Simulation summary

Calculations on a (100)-oriented surface of In3Sc2YN6 [C2/m] (t_film = 7.0 Å) with DFT-r2SCAN yield an ionization energy of 4.34 eV.
With DFT-r2SCAN, we obtain for the (11-20) surface of Al2NP [P3m1] (5.2 Å film) an ionization energy of 5.56 eV.
With r2SCAN+D3(BJ), we obtain for an isolated sheet of α-SnO [P4/nmm] (3-layer-thick film) an ionization energy of 4.41 eV. Experiment gives SnO (P4/nmm) an ionisation energy of 4.65 eV (film, p-type, measured in air, photoelectron spectroscopy in air).
With PBE+D3(BJ), we obtain for an isolated sheet of hexagonal GaTe [P63/mmc] (2-layer-thick film) an ionization energy of 4.89 eV. In the lab, GaTe (C2/m) shows an ionisation energy of 4.95 eV.
Calculations on a (010)-oriented surface of AlB2N3 [Cc] (t_film = 4.0 Å) with DFT-PBEsol yield an ionization energy of 5.89 eV.
Calculations on the (110) surface of β-HgS [F-43m] (8.3 Å film) with PW91 yield an ionization energy of 5.46 eV. Experiment gives HgS (phase not stated) an ionisation energy of 5.9 eV (photoelectric threshold).
Calculations on a (110)-oriented surface of cubic SrCl2 (t_film = 17.1 Å) with DFT-r2SCAN yield an ionization energy of 6.46 eV.
With LDA+U, we obtain for a (100)-oriented surface of ordered Zr0.5Ti0.5O2 [Pmma] (t_film = 7.8 Å) an ionization energy of 6.85 eV.
With PBE+D3(BJ), we obtain for an isolated sheet of SO6I2 [C2/c] (2-layer-thick film) an ionization energy of 7.28 eV.
With revTPSS, we obtain for a (11-20)-oriented surface of MgGaScO4 [R3m] (t_film = 5.0 Å) an ionization energy of 5.63 eV.
With DFT (LDA), we obtain for a (11-20)-oriented surface of GaIn2SbAs2 [P3m1] (t_film = 4.4 Å) an ionization energy of 5.24 eV.
Calculations on a sheet of β-GaSe [P63/mmc] (4 layers) with DFT (LDA) yield an ionization energy of 5.45 eV. Experimentally, GaSe (phase not stated) has an ionisation energy of 5.4 eV.
Calculations on a (100)-oriented surface of HfGeO4 [Cmmm] (t_film = 9.8 Å) with HSE06@PBE yield an ionization energy of 9.01 eV.
With DFT-HSE06, we obtain for the (11-20) surface of MgZrN2 [R-3m] (8.0 Å film) an ionization energy of 4.35 eV.
With HSE06@PBE, we obtain for the (100) surface of orthorhombic MgGeN2 [Pna21] (5.5 Å film) an ionization energy of 5.80 eV.
Calculations on the (11-20) surface of In5As3Sb2 [R3m] (6.6 Å film) with PBE+D3(BJ) yield an ionization energy of 4.76 eV.